Zn6S3Se2Te in P3m1 (+1.5% biaxial strain in the (0001) plane, other dimensions held) was studied in SevenNet-l3i5+D3(BJ) (machine-learned potential), where its lowest optical phonon frequency at Γ (imaginary shown as negative) equals 24.03 cm⁻¹.
hexagonal Cd2ZnS3 in P6_3mc was studied in PBEsol, where its lowest optical phonon frequency at Γ (imaginary shown as negative) equals 27.44 cm⁻¹.
Within MS0, orthorhombic NbVFe in Imma (-2.4% biaxial strain in the (010) plane) is found to have a density of states within about 0.2 eV of the Fermi energy of 0.865 states/eV per atom.
NbWSiC3 in P3m1 was studied in PET-OMat-S (machine-learned potential), where its lowest optical phonon frequency at Γ (imaginary shown as negative) equals 62.84 cm⁻¹.
hexagonal AgCuGa2O4 in P-6m2 was studied in r2SCANh, where its theoretical bandgap energy equals 1.44 eV.
tetragonal VW2 in I4/mmm was studied in r²SCAN, where its V/N equals 14.9 Å³ per atom.
trigonal YScAg2Ge2 in P3m1 was studied in SevenNet-l3i5 (machine-learned potential) (remark: without LO-TO splitting), where its highest-frequency Γ mode without LO–TO splitting equals 188 cm⁻¹.
Within PBEsol, tetragonal CaZn2In in P4/mmm is found to have a density of states within about 0.2 eV of the Fermi energy of 0.514 states/eV per atom, a VRH shear modulus G of 27.43 GPa, a VRH-averaged elastic modulus E of 69.23 GPa, a c11 of 78.18 GPa, a c12 of 27.64 GPa and a c13 of 37.84 GPa.
Within PBEsol, tetragonal PdCu6Zn in P4/mmm is found to have a density of states within about 0.2 eV of the Fermi energy of 0.304 states/eV per atom, a VRH shear modulus G of 58.40 GPa, a VRH-averaged elastic modulus E of 156.8 GPa, a c11 of 264.1 GPa, a c12 of 88.66 GPa and a c13 of 144.7 GPa.
trigonal VTaCSe2 in P3m1 (+0.75% biaxial strain in the (11-20) plane) was studied in HSE06+D3(BJ), where its V/N equals 15.0 Å³ per atom.
Within PBEsol, Zr4CN3 in R-3m (at 9 GPa) is found to have a density of states within about 0.2 eV of the Fermi energy of 0.289 states/eV per atom.
cubic TiNbMo2 in Fm-3m was studied in PBEsol (remark: without LO-TO splitting), where its highest-frequency Γ mode without LO–TO splitting equals 275 cm⁻¹.